Computed values

formula  case  functional  remark  Cu 2p3/2 binding energy (referenced to the Fermi level, calibrated to one measured line) [eV]  binding energy offset of the copper 2p3/2 photoemission peak from the substrate's own peak [eV]
bare (111)-oriented copper surface  surface Cu atom (bonded to 9 Cu, and to La of the adsorbate; level with the adsorbate-free surface's top heavy atom) beside intact adsorbed LaCp3, coverage 1.14 per nm²  RPBE ΔSCF on r²SCAN+rVV10 geometries  its lab check passed, but had no case like this; at best metastable, as a reacted form is lower  932.72  -0.09